Task: estimate the GGA-PBE result for WGeSi in Cmmm (+2.4% biaxial strain in the (001) plane, other dimensions held).
Answer: mean NN distance 2.673 angstrom, shortest bond length from Si to its first coordination sphere 2.638 angstrom and maximum distance from Si to its first-shell neighbors 2.816 angstrom

Q: What does GGA-PBEsol give for Al₂LaO₆Y in I4̄2m, tetragonal (+2.4% biaxial strain in (001), no Poisson relaxation)?
A: The mean NN distance is 2.015 angstrom, the shortest bond length from Y to its first coordination sphere is 2.344 angstrom and the maximum distance from Y to its first-shell neighbors is 2.692 angstrom.

Q: What does GGA-PBE give for Cd2SeTe in R3m (+2% biaxial strain in the (0001) plane, other dimensions held)?
A: The mean NN distance is 2.761 angstrom, the shortest bond length from Te to its first coordination sphere is 2.860 angstrom and the maximum distance from Te to its first-shell neighbors is 2.886 angstrom.

Task: estimate the GGA-PBEsol result for AlGaNP in Pm, monoclinic (+2.25% shear deformation between [010] and [100]).
Answer: mean NN distance 2.038 angstrom, shortest bond length from N to its first coordination sphere 1.884 angstrom and maximum distance from N to its first-shell neighbors 2.168 angstrom

Task: estimate the GGA-PBE result for ordered W₀.₅Mo₀.₅N in P3̄m1, trigonal (+4.5% shear deformation between [0001] and [11̄00]).
Answer: mean NN distance 2.149 angstrom, shortest bond length from Mo to its first coordination sphere 2.146 angstrom and maximum distance from Mo to its first-shell neighbors 2.218 angstrom

Task: estimate the GGA-PBE result for MgCdSSe in Pmm2 (on the lattice of MgZnSSe).
Answer: mean NN distance 2.431 angstrom and average distance from the Cd site to its 4 nearest neighbors 2.527 angstrom

Q: What does GGA-PBEsol give for HfO2 in Pca21 (+1.6% uniaxial strain along [010], other dimensions held)?
A: The mean NN distance is 2.067 angstrom, the shortest bond length from Hf to its first coordination sphere is 2.040 angstrom and the maximum distance from Hf to its first-shell neighbors is 2.232 angstrom.

Task: estimate the LDA result for MnTe in P6₃/mmc, hexagonal (+2.4% biaxial strain in (0001), no Poisson relaxation).
Answer: mean NN distance 2.605 angstrom, shortest bond length from Mn to its first coordination sphere 2.547 angstrom and maximum distance from Mn to its first-shell neighbors 2.664 angstrom